{"compound": "monoclinic ZrO₂", "system": "F-H pair (Fᵢ–Hᵢ), charge +1, spin 1/2, about C1 symmetry, nucleus: Zr with 7 O at 2.06 to 2.33 Å and 1 F at 2.25 Å, 2.23 Å from the atom with the most spin", "method": "PBEsol on HSE06 geometries", "remark": "the isotropic part lacks core polarization", "⁹¹Zr dipolar hyperfine term T (A∥ = a_iso + 2T) [MHz]": -1.26}